{"formula": "Si(100) (2×1) reconstructed surface with every dimer atom capped by one Cl", "case": "reaction Cl* + Si3H8 → SiH3* + SiH2(SiH3)Cl, 1.18 nm² cell", "xc": "r²SCAN+rVV10", "remark": "other bonds change too", "new Si-Si bond distance in the product [Å]": 2.35}